Simulation summary

Formula	Symmetry	Method	Result
C₂₀H₃₂O₂Si₄	#2	r²SCAN+rVV10	avg. Bader charge (H) 0.03 e; avg. Bader charge (Si) 3.05 e; avg. Bader charge (C) -0.48 e; avg. Bader charge (O) -1.70 e
MgNbIrCu	F-43m	r2SCAN meta-GGA	avg. Bader charge (Mg) 1.60 e; avg. Bader charge (Nb) 1.22 e; avg. Bader charge (Ir) -2.24 e; avg. Bader charge (Cu) -0.58 e